HISS gives CNbW (space group P4/nmm) a calculated VBM–CBM gap of 0.00 eV.